Computed values

## orthorhombic Al3Ag2NiZr2Hf in Amm2
r²SCAN results
formation energy per atom: -0.40 eV atom⁻¹

## tetragonal Sr2Cs3Cl7 in I4/mmm
r2SCAN+rVV10 results
V/N: 37.0 Å3/atom

## hexagonal Sc3Sb2Te in P63/mmc
r2SCAN+rVV10 results
occupation n_5s per Te atom: 1.7
normalized first moment of the occupied Te 5s projected density of states about E_F: -12.45 eV
occupation n_5p per Te atom: 4.7
normalized first moment of the occupied Te 5p projected density of states about E_F: -4.11 eV

## tetragonal IrRu2ZrB in P4/mmm
r²SCAN results
average Bader charge of Zr: 1.84 e
average Bader charge of Ru: -0.38 e
average Bader charge of Ir: -0.95 e
average Bader charge of B: -0.13 e